DFT results

We ran DFT-PBEsol on GeSn2 (space group P3m1) and found that its volume is 30.8 Å³ per atom.
When Ga2AsSb (space group P3m1) (-1.2% uniaxial strain along [11-20]) is calculated with DFT-PBEsol, the lowest optical phonon at the zone centre (negative if imaginary) is 35.95 cm⁻¹.
We ran HSEsol on YCuO3 (space group R-3c) and found that its calculated band gap is 0.00 eV.
We ran PET-OMAD-S+D3(BJ) (machine-learned potential) on Al2CO (space group R-3m) (under 3 GPa) and found that its volume is 9.6 Å³ per atom.
When AuPO4 (space group I-4) is calculated with DFT (r2SCAN) (remark: doubtful: two programs disagree under PBEsol), the mean lattice thermal conductivity at 300 K is 27.28 W/(m K), the lattice thermal conductivity across the c axis at 300 K is 36.54 W/(m K) and the mean lattice thermal conductivity at 300 K with a single isotope of each element is 27.29 W/(m K).
We ran PET-OMat-S (machine-learned potential) on CdMg2Se2Te (space group Cmc2_1) (-3% [100] uniaxial strain) and found that its volume is 29.7 Å³ per atom.
We ran DFT (LDA) on ordered Mg0.5Zn0.5O (space group P4/mmm) (under 15 GPa) and found that its volume is 8.7 Å³ per atom.
When La4N2Te3 (space group C2/c) is calculated with N12-SX, the calculated smallest direct gap is 1.813 eV.
We ran hybrid DFT (HSE06) on In6PAs5 (space group C222) and found that its calculated band gap is 0.52 eV.
When La2Ag3Ga (space group Cm) is calculated with DFT-PBEsol, the volume is 22.9 Å³ per atom.
We ran DFT-PBEsol on CuSrGe (space group P6_3/mmc) and found that its resistivity times mean free path, ρλ (along c) is 81.57 10⁻¹⁶ Ω m².
When PtCuRu2O8 (space group Immm) (-1.5% equibiaxial strain in (100)) is calculated with DFT (r2SCAN), the lattice constant a is 6.312 Å, the lattice constant b is 6.179 Å, the lattice constant c is 6.288 Å, the density is 7.973 g/cm³, the mean distance to the nearest neighbour is 1.900 Å and the shortest distance from O to its first shell of neighbours is 1.854 Å.
When SnH4 (space group C2/c) (at 1 GPa) is calculated with optPBE-vdW (remark: without LO-TO splitting), the highest zone-center phonon is 1892 cm⁻¹.
When ordered Zr0.5Ti0.5S2 (space group P2/m) is calculated with r²SCAN+D3(BJ), the volume is 20.9 Å³ per atom.
We ran PBE0@PBE on Ga3P2As (space group P3m1) (-2.25% equibiaxial strain in (0001)) and found that its calculated band gap is 2.41 eV.
In the lab, V2MnO4 (Fd-3m) shows a saturation moment per atom of 0.3 μB (spinel). When spinel V2MnO4 is calculated with WC (remark: not the ground state), the magnetic moment is 1.25 μB per atom.